Calculated properties

formula  space group  case  functional  distance between W and its nearest neighbor As in the +1 charge state [Å]  off-centre displacement of the W atom at charge +1 [Å]  distance between W and its nearest neighbor As in the -1 charge state [Å]  off-centre displacement of the W atom at charge -1 [Å]
cubic Ga7AlAs8  No. 216  W-for-Al substitution, alloy with ordered site occupancies  r2SCAN meta-GGA  2.46  0.03  2.42  0.01